Simulation summary

* zircon-type hafnium orthosilicate, Si–vacancy complex (Si(Hf)–V(Hf)), C2-symmetric defect with net charge -4: HSE06 at r2SCAN's lattice mean distance from Si to 2 O neighbours (for the defect's Si) 1.593 Å